Simulation summary

With DFT (PBEsol), we obtain for Ti on Al's site in Al2Ti (space group Cmmm) (the 2b Al site, with the a axis shorter than b) (remark: it's magnetic in only some functionals) a m_loc(Ti defect), sign relative to the total moment of the cell of 0.00 μ_B.